Computed values

Within PBEsol+SOC, a (110)-oriented surface of Cr1 Ir1 [P4/mmm] (film 5.6 angstroms in thickness) (remark: doubtful) is found to have a max. atomic spin moment m_s of 2.319 μB and a maximum absolute m_orb over all atomic sites of 0.080 μB.
Within PBEsol, a (101)-oriented surface of Ba1 Co2 Si2 [I4/mmm] (film 11.1 angstroms in thickness) is found to have a workfunction of 4.12 eV.